Computed values

cubic TiSiO4 (F-43m, cubic)
functional: SevenNet-0+D3(BJ) (machine-learned potential)
E_f: -2.90 eV atom⁻¹

tetragonal ordered CsCl0.8I0.2 (P4/mmm, tetragonal)
functional: GGA-PBE
E_f: -1.84 eV atom⁻¹

orthorhombic RhCo11 (Pmm2, orthorhombic)
functional: MACE-MPA-0 (machine-learned potential)
E_f: 0.02 eV atom⁻¹

MgZnFe4O8 (R3m)
functional: PBE+U
E_f: -1.93 eV atom⁻¹

TaAl (Cmmm)
functional: GGA-PBEsol
E_f: -0.23 eV atom⁻¹
lab value: TaAl (phase not stated): formation enthalpy = -19.2 kcal/mol (298 K)

cubic CoZrF6 (Fm-3m)
functional: GGA-PBEsol
E_f: -2.93 eV atom⁻¹

Cs2RbF3 (I4/mmm)
functional: GGA-PBEsol
E_f: -2.86 eV atom⁻¹

orthorhombic HfSi2C2Sn (Imm2, orthorhombic)
functional: PET-OMAD-S (machine-learned potential)
E_f: -0.01 eV atom⁻¹

rhombohedral ScGaO3 (R-3, rhombohedral)
functional: GGA-PBEsol
E_f: -2.75 eV atom⁻¹

monoclinic PbSi5C5Sn (Cm, monoclinic)
functional: GGA-PBEsol
E_f: 0.49 eV atom⁻¹

monoclinic MnVO3F2 (P21/m, monoclinic)
functional: PBE+U
E_f: -2.42 eV atom⁻¹

trigonal SnSi5Ge6 (P3m1, trigonal)
functional: r²SCAN
E_f: 0.07 eV atom⁻¹

monoclinic LaTaO4 (P2/c, monoclinic)
functional: MACE-MPA-0+D3(BJ) (machine-learned potential)
E_f: -3.47 eV atom⁻¹

rhombohedral ordered Ge0.9Si0.1 (R3m, rhombohedral)
functional: GGA-PBEsol
E_f: 0.01 eV atom⁻¹

orthorhombic Ga4TeSeS2 (Amm2, orthorhombic)
functional: MACE-MPA-0 (machine-learned potential)
E_f: -0.40 eV atom⁻¹

CuLi2F3 (I4/mmm)
functional: PET-MAD-S 1.6 (machine-learned potential)
remark: doubtful: it relaxed to a cell whose proportions differ from the given one's by over 8%
E_f: -2.40 eV atom⁻¹

trigonal Ge2BiGaTe5 (P3m1, trigonal)
functional: rev-vdW-DF2
E_f: -0.14 eV atom⁻¹

orthorhombic Na2MgSe2 (Ibam, orthorhombic)
functional: GGA-PBEsol
E_f: -1.12 eV atom⁻¹

rhombohedral Cd2BiCl (R-3m, rhombohedral)
functional: PBEsol+D3
remark: doubtful: it includes the strain energy of another functional's geometry
E_f: -0.18 eV atom⁻¹

rhombohedral Hg6SSe5 (R3, rhombohedral)
functional: r²SCAN
E_f: -0.24 eV atom⁻¹

MgZnO2 (P4mm)
functional: MACE-MPA-0 (machine-learned potential)
E_f: -2.14 eV atom⁻¹

trigonal Sn2PbSe3 (P-3m1, trigonal)
functional: GGA-PBE
E_f: -0.48 eV atom⁻¹

B1 InN
functional: PET-MAD-S 1.6 (machine-learned potential)
E_f: 0.04 eV atom⁻¹
lab value: InN (P63mc): formation enthalpy = -4.8 kcal/mol (298 K)

trigonal WSeTe (P-3m1, trigonal)
functional: vdW-DF-cx
E_f: -0.22 eV atom⁻¹